First-principles data

Formula & Symmetry & Theory & Remark & Formation energy [eV/atom] \\
\hline
rocksaline MgMoN$_{2}$ & - & GGA-PBEsol & - & -1.08 \\
WMoIrRh & Pmmm & TM & - & -0.23 \\
Ag3ScIn2Te6 & C2 & r2SCAN meta-GGA & - & -0.51 \\
Ag$_{2}$HgSiS$_{2}$Se$_{2}$ & Fmm2 & r2SCAN meta-GGA & - & -0.37 \\
Ti2SiGe3 & Amm2 & DFT-LDA & doubtful: it includes the strain energy of another functional's geometry & -0.35 \\
AgGa2Al5 & Fmmm & MS-PBEl & doubtful: it includes the strain energy of another functional's geometry & -0.01 \\
La$_{2}$ZnSi & Amm2 & PET-OMAD-S (machine-learned potential) & - & -0.55 \\
NbPd$_{4}$ & I4/m & AM05 & - & -0.39 \\
BaSr3Mg2As4 & Cm & DFT-LDA & doubtful: it includes the strain energy of another functional's geometry & -1.08 \\
MnFePdGa & F$\bar{4}$3m & MACE-MPA-0 (machine-learned potential) & - & -0.20 \\
Cd$_{2}$YPO$_{6}$ & R$\bar{3}$ & MACE-MPA-0 (machine-learned potential) & - & -2.09 \\
yttrium niobate (YNbO$_{4}$) & F$\bar{4}$3m & r2SCAN+D3(BJ)-ATM & - & -3.11 \\
TaMnRu$_{2}$ & P4/mmm & optB86b-vdW & doubtful: it includes the strain energy of another functional's geometry & -0.21 \\
Ti2Ir2BiSb & P-4m2 & r2SCAN meta-GGA & - & -0.75 \\
Br$_6$Li$_2$PRb & R$\bar{3}$, no. 148 & PET-OMAD-S (machine-learned potential) & - & -1.21 \\
CdHg$_{4}$STe$_{4}$ & Imm2 & r2SCAN meta-GGA & - & -0.28 \\
Ba$_{3}$BiO & Pm$\bar{3}$m & GGA-PBEsol & - & -1.59 \\
MnAlSi & I4mm & DFT-LDA & - & -0.45 \\
Ti$_{2}$TaZn & P4/mmm & GGA-PBEsol & - & -0.08 \\
Al$_{5}$N$_{2}$As$_{3}$ & R3m & r2SCAN meta-GGA & - & -0.57 \\
Ag2PbSiS2Se2 & Fmm2 & PET-OMAD-S (machine-learned potential) & - & -0.37 \\
MnPt3Ga2 & P-3m1 & SevenNet-0 (machine-learned potential) & not the ground state & -0.54 \\
In$_{4}$AlP$_{2}$Sb$_{3}$ & R3m & r2SCAN meta-GGA & - & -0.27 \\
TiWCN & Pmn21 & GGA-PBEsol & - & -0.75 \\